DFT results

Formula, Symmetry, Case, Method, Remark, Result
amorphous AlN, -, "reaction Al-N + H2O → Al-OH + H-N of one molecule with one Al-N bond, at one 2.04 Å bond picked for a low transition state, with the attacked Al bonded to 4 N, and the leaving N to 4 Al at angles of 87°, 114° and 116° to the bond", rev-vdW-DF2 on r2SCAN+rVV10 geometries, the same calculation in r2SCAN+rVV10 missed its lab check on reaction energies; a learned potential made the glass; other bonds change too; the search is unsure in glasses with a metal, "reaction energy (from the free gas and the empty glass, negative if favourable) -0.76 eV"
breakdown of W(CH3)5 already adsorbed on tungsten (110) into W(CH3)4* and CH3*, -, -, harmonic transition-state theory on RPBE//rev-vdW-DF2, "no saddle, as the path falls straight to the products", "log10 of the forward rate constant in s⁻¹ (200 °C) 13.0; log10 of the forward rate constant in s⁻¹ (300 °C) 13.0; log10 of the forward rate constant in s⁻¹ (400 °C) 13.0; log10 of the backward rate constant in s⁻¹ (300 °C, per site at unit coverages) 6.1"
amorphous SiO2 slab bearing 4.1 OH per square nanometer of surface, -, "band of the rock of CH3 bonded to N (the 2nd highest in wavenumber of 4 such; 2 modes per cell) at the reacting site before the step O-H* + O-SiMe2(NMe2)* → (O)2SiMe2* + HNMe2 (earlier: SiMe2(NMe2)2 binds at O-H and loses NMe2 as HNMe2), 1.5 nm² supercell", DFT (PBEsol), "such values missed their lab check in r2SCAN+rVV10; one small patch, and a learned potential made the glass", harmonic wavenumber (intensity-weighted mean) 1147 cm-1
amorphous In-Ga-Zn oxide (In:Ga:Zn = 2:1:1), -, "In atom (bonded to 5 O at 2.03 to 2.31 Å), defect-free, quenched sample 1", LAK on r2SCAN geometries, "such values missed their lab check, which had only other elements; a learned potential made the glass", quadrupole coupling C_Q of ¹¹⁵In -117 MHz
an intermediate of the gas-phase oxidative addition Ru(dmbd)(CO)2 + CH4 → RuH(dmbd)(CH3)(CO)2, -, "singlet, with both the old and the new bonds; dmbd: 2,3-dimethylbutadiene", r2SCAN-D4//ωB97X-D3(BJ), not checked against measurements, enthalpy at 298 K relative to the separated reactants -25.1 kJ/mol
copper (Cu), Fm-3m, migration of the B interstitial, r2SCAN + harmonic transition-state theory, "this method missed its lab check on diffusivities; most of the impurity would be trapped at vacancies, so a measured diffusivity would be lower", log10 of the diffusivity in m²/s (100 °C) -18.4; log10 of the diffusivity in m²/s (400 °C) -12.7; log10 of the diffusivity in m²/s (800 °C) -10.1; activation energy of diffusion (Arrhenius slope at 400 °C) 0.95 eV; log10 of the diffusion prefactor D0 in m²/s (400 °C) -5.6
"InGaZnO4 (amorphous, low density, 4.75 g/cm³)", -, "O atom (bonded to 2 Ga and 1 Zn; 3.23 Å from the defect) at interstitial H (charge +1; as a hydroxyl; nearest metals Zn at 2.6 Å, In at 2.6 Å, In at 2.7 Å, Ga at 3.3 Å and Ga at 3.6 Å)", LAK on r2SCAN geometries, such values missed their lab check; a learned potential made the glass; includes a lasting rearrangement of the glass, quadrupole coupling C_Q of ¹⁷O 3.66 MHz
decomposition of surface-bound SiH3N(CH3)2 to surface-bound SiH2N(CH3)2 and hydrogen adatom on Mo(111), -, -, harmonic transition-state theory on optB88-vdW//rev-vdW-DF2, the same calculation in rev-vdW-DF2 missed its lab check on barriers; it probably has a faster way to split, "log10 of the forward rate constant in s⁻¹ (200 °C) 12.9; log10 of the forward rate constant in s⁻¹ (300 °C) 12.9; log10 of the forward rate constant in s⁻¹ (400 °C) 12.9; log10 of the backward rate constant in s⁻¹ (300 °C, per site at unit coverages) 1.0; log10 of the reaction probability per collision from the gas (300 °C) 0.0"
HfF4 adsorbed on the (0001) face of β-Si3N4 carrying 6.0 × 10¹⁴ cm⁻² NH2 and 6.0 × 10¹⁴ cm⁻² NH, -, molecularly adsorbed at 0.67 per nm², r2SCAN+rVV10, -, net Bader charge on the adsorbate -0.18 e; vacuum level shift on adsorption 1.07 eV
gas-phase dissociative ionization e⁻ + NiMe2 → NiMe + CH3⁺ + 2 e⁻, -, -, PBE0-D3(BJ)//ωB97X-D3(BJ), not checked against measurements; a ground state's spin is unsure, thermochemical threshold energy at 0 K 11.85 eV
amorphous Al2O3 on amorphous SiO2, -, "O vacancy (charge +2; 1.7 Å into the amorphous SiO2 from the interface; nearest its centre are O at 2.6 Å, O at 2.6 Å and Si at 2.8 Å) in a stack", PBEsol on HSE06 geometries, atoms' shifts narrowly missed their lab check; one small model of the interface; atoms move off their sites; not converged with the cell's size, "initial-state O 1s binding-energy shift caused by the defect (one atom 2.6 Å from the defect's centre, the lower in value of 2 sorts there) 0.70 eV; initial-state O 1s binding-energy shift caused by the defect (one atom 2.6 Å from the defect's centre, the higher in value of 2 sorts there) 1.75 eV; initial-state Si 2p binding-energy shift caused by the defect (one atom 2.8 Å from the defect's centre) 1.45 eV; initial-state O 1s binding-energy shift caused by the defect (one atom 2.8 Å from the defect's centre, the 3rd highest in value of 3 sorts there) 0.37 eV; initial-state O 1s binding-energy shift caused by the defect (one atom 2.8 Å from the defect's centre, the 2nd highest in value of 3 sorts there) 1.21 eV; initial-state O 1s binding-energy shift caused by the defect (one atom 2.8 Å from the defect's centre, the highest in value of 3 sorts there) 1.38 eV"
bond scission in SiCl2I* yielding SiClI* + Cl* on Si-terminated HfSi(210) (axes chosen so that b < c < a), -, -, optB88-vdW//rev-vdW-DF2, the same calculation in rev-vdW-DF2 missed its lab check, activation barrier from the adsorbed reactant 0.09 eV
zero-bias junction of w-Al0.67Sc0.33N(0001) with Ti-terminated TiN(111) on both sides, -, "film thickness 16 cation planes, less abundant cation ordered in zigzag chains, rock-salt-structured TiN strained in-plane to match the film, atomically sharp interfaces, single-domain state", PBEsol with a finer k-mesh on r2SCAN+rVV10 geometries, the same calculation in HSE06 missed its lab check; the electrode is strained by up to 5.6%, electron barrier (interface that the polarization points away from) 0.47 eV; electron barrier (interface that the polarization points toward) 1.47 eV; hole barrier (interface that the polarization points away from) 2.39 eV; hole barrier (interface that the polarization points toward) 1.39 eV
hcp Ru(0001) / Nb-terminated A15 Nb3Al(001) junction, -, "bottom-to-top order, 17:4 surface-cell match, maximum strain 1.6%, 7° twist between close-packed rows of successive crystals", DFT (r2SCAN), an idealized interface, interlayer spacing (between the lower Ru and the upper Nb3Al) 0.42 Å; shortest Ru-Al distance (between the lower Ru and the upper Nb3Al) 2.57 Å; shortest Ru-Nb distance (between the lower Ru and the upper Nb3Al) 2.52 Å
Al at the Σ9 (221)[1-10] symmetric tilt grain boundary in fcc Ir, -, 1.13 solutes per nm² of boundary, DFT (r2SCAN), this method missed its lab check, segregation energy from its most stable site in bulk Ir (negative if bound) (most stable site) -0.15 eV
clean Ru(0001), -, "reaction [C4H9S]* + Ru(PhEt)(Et-chd) → [C4H9S]Ru(PhEt)* + Et-chd (Ru(PhEt)(Et-chd) = (1-ethyl-1,4-cyclohexadiene)(ethylbenzene)ruthenium) at a full inhibitor layer of butanethiol (bound by BuSH → C4H9S* + ½ H2; 5.7 per nm²), less one molecule per cell,, supercell area 1.57 nm², p_gas = 10 Pa", transition-state theory on rev-vdW-DF2//r2SCAN+rVV10, "not checked against measurements; a structure isn't fully relaxed; from a constrained structure, not a true saddle; its electronic state is in doubt; with estimated vibrations", log10 of the rate constant of the reaction from the adsorbed state in s⁻¹ (250 °C) -37.1
Pca2₁ Hf0.5Zr0.5O2 with Lu on 3.12% and Ta on 3.12% of the cation sites, -, "zero stress, single Hf15Zr15LuTaO64 SQS cell, homogeneous polarization switching with polar and spacer layers interchanged", DFT-LDA, not checked against measurements, "energy of the reversed state relative to the start, with the dopants left in place -0.3 meV per formula unit; spontaneous polarization (half the charge switched along c) 56.5 μC/cm²"
Br in place of one Ti atom 4.5 Å below the Si-terminated C49-TiSi2(021) surface, -, "axes a < c < b, Br relaxes off the site", rev-vdW-DF2, "the real surface would probably be partly covered by its own adatoms; metastable, as a structure with a displaced host atom lies over 1 eV lower", height of Br above the clean surface's top atoms -3.28 Å; displacement of Br from the lattice site 1.38 Å; distance from Br to the nearest Si 2.46 Å; distance from Br to the nearest Ti 2.59 Å; Bader charge of Br -0.65 e; largest displacement of a host atom 1.18 Å
"wz-CoO(0001) with 5.7 bridging OH nm⁻², as a model of the native oxide on cobalt", -, "inhibitor layer of butanethiol (bound by BuSH + OH* → C4H9S* + H2O), 1.40 nm² surface unit cell", HSE06-D3(BJ)//r2SCAN+rVV10, r2SCAN+rVV10 missed its lab check on layers' densities and losses, reaction energy per added molecule (from 4.3 to 5 per nm²) -1.34 eV; reaction energy per added molecule (from 5 to 5.7 per nm²) -0.95 eV
Mo(NH2)(CO)* → Mo(NH)(CO)* + H* on the Mo/N-terminated β-Mo2N(001) surface, -, -, RPBE//rev-vdW-DF2, -, activation barrier from the adsorbed reactant 1.60 eV
alpha-aluminium oxide, -, "vacancy–Cl defect pair (V_O–Cl_O), charge state +1", DFT (r2SCAN), -, Bader charge of O (one atom 3.0 Å from the defect's centre) -1.68 e; Bader charge of O (one atom 3.1 Å from the defect's centre) -1.64 e; Bader charge of Al (one atom 3.3 Å from the defect's centre) 2.50 e; Bader charge of Al (one atom 3.4 Å from the defect's centre) 2.50 e; Bader charge of O (one atom 3.4 Å from the defect's centre) -1.70 e; Bader charge of O (one atom 3.5 Å from the defect's centre) -1.70 e
cobalt monophosphide (CoP), Pnma, -, rev-vdW-DF2, -, shortest Co-Co distance 2.598 Å; shortest Co-P distance 2.192 Å; shortest P-P distance 2.706 Å
polar orthorhombic (Pca21) HfO2 with Ti on 18.8% of the cation sites, -, "stress-free, one quasi-random Hf26Ti6O64 cell, single domain, axis 1 the long one and 3 along the polarization as counted from fluorite", DFT-LDA, "not checked against measurements; uncertain, as one strain is very soft", piezoelectric constant d31 -4.5 pm/V; piezoelectric constant d32 -2.3 pm/V; piezoelectric constant d15 -5.6 pm/V; piezoelectric constant d24 9.8 pm/V
Al7BN8, Cm, "Ge on Al's site, an ordered alloy, on the 4b site with 4 N neighbours at a mean 1.88 Å", DFT (r2SCAN), this charge state isn't settled, Bader charge of the Ge atom (defect charge +1) 2.05 e; Bader charge of the Ge atom (defect charge -1) 1.01 e
a-Ge2As3Se5, -, -, r2SCAN+rVV10, a learned potential made the glass, density 4.48 g/cm³
gaseous AlH2(hmds), -, name: (bis(trimethylsilyl)amido)dihydridoaluminium, B2GP-PLYP-D3(BJ)//ωB97X-D3(BJ), not checked against measurements, adiabatic ionization energy 8.21 eV; adiabatic electron affinity 0.24 eV; anion vertical detachment energy 1.22 eV
monoclinic zirconium oxide, P2_1/c, "S on the O site, O site, CN = 3 (Zr), d_avg = 2.09 Å, M = 0 μB (q = +2), 1 μB (q = +1)", HISS, it has rearranged away from the named sites; a lower electronic state was found; one charge is never the lowest (negative U); the host also self-traps holes; such values missed their lab check, vertical emission energy if radiative (hole capture at charge +1) 0.57 eV; vertical photoionization energy (hole release from charge +2) 5.49 eV
the gas-phase reaction SiH3(OEt) → SiH4 + MeCHO, -, -, PBE0-D3(BJ), -, magnitude of the transition state's imaginary frequency 722 cm-1; C-H distance in the transition state (breaking bond) 1.475 Å; Si-O distance in the transition state (breaking bond) 2.064 Å; Si-H distance in the transition state (forming bond) 1.599 Å
F⁻-induced Ge–Si bond scission in the SiGe model cluster Ge(SiH3)2F-SiH3 in water, -, "with 3 extra water molecules treated explicitly, 1 mol L⁻¹ etchant, direct pathway involving no adduct", B3LYP-D4/C-PCM, this method missed its lab check; ωB97M-V's barriers for Ge and SiGe are far above those from measured etch rates, Gibbs energy rise at 25 °C (between the two points that set ωB97M-V's barrier) 161.9 kJ/mol
decomposition of surface-bound CH3CH(CH2)OH to surface-bound CH3CH(CH)OH and hydrogen adatom on Co(0001), -, -, RPBE//rev-vdW-DF2, -, activation barrier from the adsorbed reactant 0.60 eV
amorphous phase of In-Ga-Zn-O with 4:2:3 cation stoichiometry, -, "In atom (bonded to 5 O at 2.08 to 2.17 Å), defect-free, melt-quenched sample 4", HSE06 on r2SCAN geometries, "such values missed their lab check, which had only other elements; a learned potential made the glass; the sign means little, as η is near 1", quadrupole coupling C_Q of ¹¹⁵In -245 MHz
N-for-O substitution in amorphous In-Ga oxide with 2 In to every 1 Ga, -, "O site originally coordinated by Ga (1.83 Å) and two In (2.11, 2.19 Å), EF at the CBM, referenced to ½N2 and ½O2", HISS, "a learned potential made the glass; not checked against measurements, and a related check on crystals missed; one site in one model", formation energy (charge +1) 6.19 eV; formation energy (charge -1) 4.08 eV